MoTa7 in I4/mmm, (100)-oriented surface, film 6.9 angstroms in thickness
functional: HSE06
computed electronic band gap: 0.00 eV

cupric molybdate-III, Cd-on-Cu substitution (CdCu), on 1 of 4 sublattice sites
functional: r2SCAN
remark: not the ground state
lattice parameter a: 4.864 Å
b-axis length: 4.896 Å
lattice constant c: 5.939 Å
average bond length at the dopant site (4 nearest neighbors): 2.187 Å
change in average atomic volume: 4.233 %

BeCs2O2 in C2/m
functional: PBEsol
remark: doubtful
harmonic average of the effective mass of holes over crystal directions: 4.000 m_e

TiPtS3Se in Cm
functional: HSE06+D3(BJ)
computed electronic band gap: 0.98 eV

geikielite (magnesium titanium trioxide) in R-3, Y-on-Mg substitution (YMg), on 1 of 8 sublattice sites
functional: r2SCAN
lattice parameter a: 5.103 Å
lattice constant c: 14.00 Å
average bond length at the dopant site (6 nearest neighbors): 2.237 Å
change in average atomic volume: 2.807 %

LaNiS3Sc in P21/m, (010)-oriented surface, film 3.7 angstroms in thickness
functional: HSE06
computed Eg (direct): 1.732 eV

OSc2Zr in P63/mmc, (10-10)-oriented surface, film 10.9 angstroms in thickness
functional: PBEsol
density of states within about 0.2 eV of the Fermi energy: 0.975 states/eV per atom

Mg3Pt2Rh in P-3m1, Cd-on-Mg substitution (CdMg) (next to 4 Pt and 4 Rh), on 1 of 24 sublattice sites
functional: BLYP
density of states within about 0.4 eV of the Fermi energy: 0.237 states/eV per atom

As5GaIn4 in I-4
functional: vdW-DF-cx
computed occupied-unoccupied gap: 0.000 eV

Lu3TlC in Pm-3m, Sr substituting for Lu, 1 in 24
functional: r2SCAN
density of states within about 0.4 eV of the Fermi energy: 0.297 states/eV per atom

Y2Se2Te in Immm, Sb substituting for Te, 1 in 7
functional: r²SCAN+D3(BJ)-ATM
substitutional energy: 2.03 eV

C (carbon) in Fd-3m, neutral interstitial O (O_i), supercell size: 54 atoms
functional: HSE06@PBE
computed max. energy gap near EF: 5.186 eV
computed occupied-unoccupied gap: 5.186 eV
lab value: undoped C (diamond, Fd-3m): band gap = 5.5 eV (bulk)